First-principles data

Calculations on the reaction GeCl2(g) → GeCl2* (addition to dangling bonds; the Ge atom bridges the two sites) at the two atoms of the upper terrace's last dimer (bare Si and bare Si) on stepped Si(001)-(2×1) with rebonded SB steps, H-terminated except at the reaction site (4.73 nm² slab cell) with transition-state theory on rev-vdW-DF2//r2SCAN+rVV10 (remark: r2SCAN+rVV10 missed its lab check on barriers; a lower path may exist) yield a log10 of the rate constant of crossing the barrier in s⁻¹ (from the adsorbed state, 400 °C) of 10.1, a log10 of the rate constant of crossing the barrier in s⁻¹ (from the adsorbed state, 600 °C) of 10.7, a log10 of the rate constant of crossing the barrier in s⁻¹ (from the adsorbed state, 800 °C) of 11.0 and a log10 of the rate constant of crossing the barrier in s⁻¹ (from the adsorbed state, 1000 °C) of 11.2.